compound  symmetry  case  functional  remark  result
InFe₂Nb(110)  Fm3̄m, cubic  4.3 Å thick film  r²SCAN+SOC  -  electronic DOS in a window of about ±0.2 eV centered on the Fermi energy 1.044 states/eV per atom; largest on-site spin moment 2.746 Bohr magnetons; magnitude of the largest atomic orbital magnetic moment 0.065 Bohr magnetons
ordered Ba₀.₅Sr₀.₅(101̄0)  P3̄m1, trigonal  3.7 Å thick film  DFT (PBEsol)  doubtful  electronic DOS in a window of about ±0.2 eV centered on the Fermi energy 2.605 states/eV per atom
VSc₂C₂(010)  C2/c, monoclinic  9.7 Å thick film  WC  -  electronic DOS in a window of about ±0.2 eV centered on the Fermi energy 0.790 states/eV per atom
Au₄Pd₄Hf(001)  I4/mmm, tetragonal  3.9 Å thick film  DFT (PBEsol)  doubtful  electronic DOS in a window of about ±0.2 eV centered on the Fermi energy 0.302 states/eV per atom
BaAu2GaAl  I-4m2  -  DFT (PBEsol)  -  electronic DOS in a window of about ±0.2 eV centered on the Fermi energy 0.593 states/eV per atom
Ti3Mo3Al2  R32  (10-10) surface, 8.1 Å film  r2SCAN meta-GGA  -  electronic DOS in a window of about ±0.2 eV centered on the Fermi energy 0.928 states/eV per atom
WTaN(101̄0)  P31m, trigonal  9.0 Å thick film  r2SCAN meta-GGA  -  electronic DOS in a window of about ±0.2 eV centered on the Fermi energy 0.543 states/eV per atom
PtLu₂(010)  Pnma, orthorhombic  9.2 Å thick film  r²SCAN+SOC  -  electronic DOS in a window of about ±0.2 eV centered on the Fermi energy 0.809 states/eV per atom